{"compound": "chalcopyrite copper aluminium diselenide", "system": "uniaxial [001] strain of +1%", "method": "hybrid DFT (HSE06)", "computed band gap [eV]": 2.30, "experimental value": "unstrained CuAlSe2 (I-42d): band gap 2.7 eV"}
{"compound": "cubic In2MnZnF6", "space_group": "Fm-3m", "method": "DFT (r2SCAN)", "lowest optical phonon at the zone centre (negative if imaginary) [cm⁻¹]": -39.46}
{"compound": "tetragonal Cd5OSe4", "space_group": "I-4m2", "method": "DFT (r2SCAN)", "density [g/cm³]": 5.766, "mean distance to the nearest neighbour [Å]": 2.535, "lattice constant a [Å]": 4.258, "lattice constant c [Å]": 28.40, "mean distance from the Se site to its 4 nearest neighbours [Å]": 2.647}
{"compound": "tetragonal HfTiMoPd", "space_group": "P4mm", "method": "DFT (LDA)", "density of states within about 0.2 eV of the Fermi level [states/eV per atom]": 0.677, "mean Fermi velocity [10⁵ m/s]": 3.620}
{"compound": "tetragonal Dy4SiSe3", "space_group": "I4/mmm", "method": "DFT (PBEsol)", "remark": "doubtful: the run may have ended in a false, metastable or unconverged electronic or spin state", "energy of formation [eV per atom]": -1.68}
{"compound": "La4Zr3TiBi2Sb2", "space_group": "C2", "method": "PET-OMat-S (machine-learned potential)", "energy of formation [eV per atom]": -0.66}
{"compound": "triclinic C12H8N2Te4", "space_group": "P-1", "system": "pressure: 1 GPa", "method": "rVV10", "volume [Å³ per atom]": 12.6}
{"compound": "orthorhombic Ga2CrTeO8", "space_group": "Cmmm", "system": "(001) in-plane biaxial strain of -2.4%", "method": "TM", "volume [Å³ per atom]": 10.0}
{"compound": "tetragonal MnFe2Pt9", "space_group": "P4/mmm", "method": "HSE03", "remark": "not the ground state", "net moment [μB per atom]": 1.30}
{"compound": "hexagonal Hf3PdCoPtAl3", "space_group": "P-6", "method": "DFT (LDA)", "density of states within about 0.2 eV of the Fermi level [states/eV per atom]": 0.473}
{"compound": "Fe2Co3MnNi2", "space_group": "Cmmm", "method": "hybrid DFT (HSE06)", "remark": "not the ground state", "net moment [μB per atom]": 2.01}
{"compound": "monoclinic C5H13Cl3N2Cd", "space_group": "P21", "method": "DFT (LDA)", "mean electron mass [electron masses]": 1.22}
{"compound": "hexagonal HfNi7", "space_group": "P-6m2", "system": "under +3.6% shear between [1-100] and [0001]", "method": "vdW-DF2", "net moment [μB per atom]": 0.09}
{"compound": "tetragonal UFe2Ge2", "space_group": "I4/mmm", "method": "optPBE-vdW", "net moment [μB per atom]": 0.21}
{"compound": "monoclinic Pb2Se3", "space_group": "C2/c", "system": "using the Pb2Te3 cell parameters", "method": "hybrid DFT (HSE06)", "computed smallest direct gap [eV]": 1.228}
{"compound": "orthorhombic V2Pt3", "space_group": "Immm", "method": "SCAN+rVV10", "density of states within about 0.2 eV of the Fermi level [states/eV per atom]": 0.771}
{"compound": "orthorhombic ordered Ba0.5Ca0.5TiO3", "space_group": "Amm2", "method": "DFT (PBEsol)", "mean electron mass [electron masses]": 0.67}
{"compound": "monoclinic Sr2RuCuZn6", "space_group": "C2/m", "method": "DFT (r2SCAN)", "energy of formation [eV per atom]": -0.18}
{"compound": "tetragonal ordered HgSnS1.5Te0.5", "space_group": "P4mm", "method": "r2SCAN-L", "remark": "doubtful: it includes the strain energy of another functional's geometry", "energy of formation [eV per atom]": -0.22}
{"compound": "triclinic ordered ZrS0.5Se1.5", "space_group": "P-1", "system": "using the Sn2SSe3 cell parameters", "method": "rev-vdW-DF2", "computed band gap [eV]": 0.40}
{"compound": "Ta2SnTe4", "space_group": "Imm2", "method": "PET-OMat-S (machine-learned potential)", "volume [Å³ per atom]": 29.2}
{"compound": "triclinic ordered Hf0.5Ti0.5ZrO", "space_group": "P1", "system": "pressure: 3 GPa", "method": "mBEEF", "density of states within about 0.4 eV of the Fermi level [states/eV per atom]": 0.317}
{"compound": "tetragonal Ca2AsH", "space_group": "P4/nmm", "method": "DFT (r2SCAN)", "mean electron mass [electron masses]": 0.58}
{"compound": "rhombohedral LaHfP2", "space_group": "R-3m", "method": "AM05", "density of states within about 0.2 eV of the Fermi level [states/eV per atom]": 0.365, "mean Fermi velocity [10⁵ m/s]": 6.527, "shear modulus (Hill average) [GPa]": 65.93, "Young's modulus (Hill average) [GPa]": 165.1, "elastic constant C11 [GPa]": 188.4, "elastic constant C12 [GPa]": 52.03}